First-principles data

* SrLa3Au4 (P4/mmm), neutral Sr-on-La antisite (site 2 of 3), 32-atom cell, from the pure elements: BEEF-vdW (remark: doubtful: it includes the strain energy of another functional's geometry) formation energy 0.0 eV
* Zr2Sn3S3Se7 (P1), neutral Sn vacancy (site 1 of 3), 30-atom cell, from the pure elements: rev-vdW-DF2 (remark: doubtful: it includes the strain energy of another functional's geometry) formation energy 3.5 eV
* PdBiTe (P213), neutral Te vacancy, 24-atom cell, from the pure elements: SCAN+rVV10 (remark: doubtful: it includes the strain energy of another functional's geometry) formation energy 2.2 eV
* intermetallic CaLa2Ag6 (P6/mmm), point defect Ag_{i}⁰, 27-atom cell, from the pure elements: optB88-vdW (remark: doubtful: it includes the strain energy of another functional's geometry) formation energy 0.3 eV
* Ga4Se3S (Pmn21), neutral Se vacancy (site 2 of 3), 32-atom cell, from the pure elements: PBEsol+D3(BJ) (remark: doubtful: it includes the strain energy of another functional's geometry) formation energy 2.9 eV
* intermetallic Sc4Pd2AgIn (R-3m), point defect V_{Pd}⁰, 32-atom cell, from the pure elements: vdW-DF2 (remark: doubtful: it includes the strain energy of another functional's geometry) formation energy 2.4 eV
* ordered PtGe0.5Si0.5 (Pmc21), point defect V_{Pt}⁰ (site 2 of 4), 32-atom cell, from the pure elements: DFT-HSE06 (remark: doubtful: it includes the strain energy of another functional's geometry) formation energy 1.8 eV
* In3PAsSb (P-4m2), neutral P interstitial, 24-atom cell, from the pure elements: DFT-HSE06 (remark: doubtful: it includes the strain energy of another functional's geometry) formation energy 2.4 eV
* ordered CdS0.75Se0.25 (Pm), point defect V_{Cd}⁰ (site 4 of 4), 32-atom cell, from the pure elements: SevenNet-0 (machine-learned potential) formation energy 3.1 eV
* barium zinc nitride Ba4Zn4N (I4/mmm), point defect Zn_{i}⁰, 36-atom cell, from the pure elements: DFT-r2SCAN formation energy 0.5 eV
* intermetallic SrMgRh4 (F-43m), point defect V_{Rh}⁰, 24-atom cell, from the pure elements: DFT-r2SCAN formation energy 1.0 eV
* Hf3Zr2C4N (R-3m), point defect V_{Hf}⁰ (site 1 of 2), 30-atom cell, from the pure elements: r²SCAN+D3(BJ)-ATM+SOC (remark: doubtful: it includes the strain energy of another functional's geometry) formation energy 9.3 eV